Calculated properties

According to rev-vdW-DF2, the reaction HI* → H* + I* on Ru(0001) precovered with 1.3 hfac per nm² (1.59 nm² cell, hfac: hexafluoroacetylacetonate) (remark: this method missed its lab check on clean surfaces' barriers; the saddle is mainly another motion than the bond's breaking) has an activation energy from the adsorbed reactant of 0.07 eV and a transition-state energy relative to the separately adsorbed products of 2.25 eV.
According to ωB97M-V//ωB97X-D3(BJ), gaseous SeCl(NiPr2) (name: chloro(diisopropylamido)selenium) (remark: the ion is at best metastable) has an E(cation//cation) − E(cation//neutral) of -0.65 eV.
At the PBEsol on r2SCAN geometries level, Nb on Ru's site in RuSi [Pm-3m] (rich limits set by the pure elements or spontaneous vacancies, ignoring other compounds) (remark: not checked against measurements; may not be converged with the cell's size) shows a dissolution energy of Nb from bulk Nb (Ru-rich) of 0.85 eV and a dissolution energy of Nb from bulk Nb (Si-rich) of -0.07 eV.
According to r2SCAN+rVV10, rock-salt MgO with 1 Al for Mg and 1 N for O in 16 formula units (lowest arrangement found, stress-free, space group I4mm, pseudocubic axes a ≤ b ≤ c) (remark: this method missed its lab check) has a soft-mode frequency ω_s in the a direction of 226 cm^-1, a b-axis soft-mode frequency of 288 cm^-1, an ω_soft (E ∥ c) of 288 cm^-1, an a-axis soft-mode contribution normalized to the a-axis ionic dielectric constant of 0.19, a proportion of the ionic dielectric response along b arising from the soft phonon of 0.11 and a soft-mode fraction of the ionic dielectric constant along c of 0.11.
According to r2SCAN ΔSCF on r2SCAN+rVV10 geometries, a surface O atom (bonded to Si, and to Fe of the adsorbate; accepting an H bond from O; 0.5 Å below the adsorbate-free surface's top heavy atom) beside the adsorbed product of the step O-Fe(C5H5)* + O3 → O-Fe(C5H5O3)* (earlier: FeCp2 binds at O-H and loses Cp as CpH) on SiO2(101) (α-cristobalite, single SiOH: 4.9 nm⁻²) (adsorbed at an areal density of 0.61/nm²) (remark: its lab check passed, but had no case like this; the product may have lower forms) has a ΔBE_initial(O 1s) vs. substrate peak of -1.02 eV.
According to r2SCAN+rVV10, the reaction Si-O + H2 → Si-H + H-O of one molecule with one Si-O bond in borosilicate glass with four B to 15 Si (modelled as Si30B8O72) (at one 1.62 Å bond picked as typical, with the attacked Si bonded to 4 O, and the leaving O to 2 Si at an angle of 136° to the bond) (remark: barely checked against measurements; the glass is a bond-switching model; probably about 0.2 eV too low, to judge by coupled cluster on molecules) has a TS energy (relative to the isolated molecule and bare glass) of 2.65 eV and an activation energy E_a from the lowest-energy pre-reaction state at the bond of 2.58 eV.
According to HSE06 on r2SCAN geometries, an O atom (bonded to 1 In and 2 Ga; 3.43 Å from the defect) at an O vacancy holding one H (charge -1; as H on metal; the missing O was bonded to 1 In, 1 Ga and 2 Zn; nearest metals Zn at 1.9 Å, Zn at 2.0 Å, Ga at 2.2 Å, In at 2.2 Å and Ga at 3.4 Å) in a-InGaZnO (In:Ga:Zn = 1:4:1) (remark: such values missed their lab check; a learned potential made the glass; metals trap two of the electrons, and in HSE06 such forms are almost never as stable as charge +1; includes a lasting rearrangement of the glass) has a C_Q (e²qQ/h) of ¹⁷O of 5.36 MHz.
According to rev-vdW-DF2//r2SCAN+rVV10, the removal of one surface atom as Au(g) on F-covered Au(100) at a coverage of 0.7 F atoms/nm², starting from the clean surface (1.34 nm² surface cell) (remark: not checked against measurements; an upper bound) has an energy cost of removal at the easiest site found, with any ligands abstracted from the surface of 3.79 eV.
According to TASK, an O vacancy near the interface of amorphous La2O3 on amorphous SiO2 (1.5 Å into the amorphous SiO2 from interface 2, at a site bonded to 1 La + 2 Si) (remark: one site in one model; shallow levels aren't counted; includes a wider rearrangement of the stack) has a stable defect charge at E_F − E_V = 0, with E_V that of a-La2O3 of 2 e and a charge state of lowest formation energy at the conduction band minimum of amorphous La2O3 of 0.00 e.
According to HSE06 on r2SCAN geometries, an O atom (bonded to 1 In, 1 Ga and 2 Zn; to 1 In, 1 Ga and 1 Zn without the defect; 3.03 Å from the defect) at interstitial H (charge +1; as a hydroxyl; nearest metals Zn at 2.3 Å, Ga at 2.4 Å, In at 2.6 Å, Ga at 3.0 Å and In at 3.0 Å) in a-InGaZnO (In:Ga:Zn = 3:2:1) (remark: such values missed their lab check; a learned potential made the glass; the sign means little, as η is near 1) has a C_Q (e²qQ/h) of ¹⁷O of -2.71 MHz.
According to r2SCAN ΔSCF, a random atom in a-InGaZnO (In:Ga:Zn = 1:1:2) (in the absence of defects) (remark: not checked against measurements; a learned potential made the glass) has a chemical shift of the O 1s binding energy with respect to its average in the defect-free film, averaged over the 3 O atoms bound to 1 Ga and 3 Zn of -0.02 eV, an O 1s core-level shift (CLS) averaged over the 5 sites with 2 In, 1 Ga and 1 Zn as bonded neighbours, referenced to the mean O binding energy in the defect-free film of -0.01 eV, a chemical shift of the O 1s binding energy with respect to its average in the defect-free film, averaged over the 6 O atoms bound to 2 In and 2 Zn of -0.10 eV, a chemical shift of the O 1s binding energy with respect to its average in the defect-free film, averaged over the 3 O atoms bound to 3 In and 1 Zn of -0.18 eV and an O 1s core-level shift (CLS) averaged over the 6 sites with 1 In, 1 Ga and 2 Zn as bonded neighbours, referenced to the mean O binding energy in the defect-free film of 0.04 eV.
According to ωB97M-V//r2SCAN+rVV10, the reaction Ga* + 3 F* + 3 HCOOH(g) → Ga vacancy + Ga(HCOO)3(g) + 3 HF(g) at a top Ga atom (originally bonded to 5 F) on amorphous GaF3 (1.39 nm² surface cell) (remark: r2SCAN+rVV10 missed its lab check on which materials etch; one site of one small amorphous model) has a ΔE_rxn per atom removed (overall reaction) of 2.33 eV.
According to RPBE, one adsorbed Nb atom on the bare (110) surface of RuO2 (not restricted to non-reactive adsorption) (remark: the same calculation in r2SCAN+rVV10 missed its lab check; it reacts with the surface, and a lower structure may well be missing; the slab's magnetism may be an artefact) has an energy required to remove the adatom from the surface to vacuum as a free atom of 9.04 eV.
At the optB88-vdW//rev-vdW-DF2 level, Si2H6 on Me-amd-precovered Ir(111) (2.5 Me-amd/nm²) (1.61 nm² cell, Me-amd: N,N'-dimethylacetamidinate) (remark: the same calculation in rev-vdW-DF2 missed its lab check on clean surfaces; it may split as it lands) shows an E_ads (negative if bound) of -0.59 eV.
At the r2SCAN molecular dynamics level, the recoil ejection of H from the surface of AlN(0001), with NH2 on three in four of the top Al atoms and NH3 on the rest (kick along the outward normal to the H atom, which has 1 H-N bond to the surface and is outermost, 1.00 nm² cell at 0 K) (remark: not checked against measurements; from the kinematics of one elastic head-on hit from behind, so not a sputtering threshold) shows a min. He ion impact energy for threshold recoil of 8.69 eV, a min. Ne ion impact energy for threshold recoil of 30.8 eV, a min. Ar ion impact energy for threshold recoil of 58.2 eV, a min. Kr ion impact energy for threshold recoil of 119 eV, a min. Xe ion impact energy for threshold recoil of 185 eV and a critical electron-beam energy for recoil ejection of 2.56 keV.
According to r2SCAN, Al on Zn's site next to Cu on Zn's site in wurtzite ZnO [P63mc] (charge 0, C1 symmetry, atom: the defect's Al, with 4 O as neighbours) (remark: the structure may be metastable in r2SCAN) has an Einstein frequency along the stiffest axis (all other atoms fixed) of 538 cm^-1, a middle principal Einstein frequency of the atom with the rest of the lattice held fixed of 492 cm^-1 and a lowest principal Einstein frequency of the atom with the rest of the lattice held fixed of 480 cm^-1.